{"formula": "Cs2Bi8Se13", "sg": "P21/m", "xc": "Meep, on r²SCAN+rVV10 with the gap of HSE06", "wire-grid extinction ratio at 193 nm [dB]": 6.5, "wire-grid transmittance at 193 nm [%]": 19}
{"formula": "Fe8Si", "sg": "I4/mmm", "case": "(101) slab", "xc": "DFT-r2SCAN", "surface energy [J/m2]": 2.4}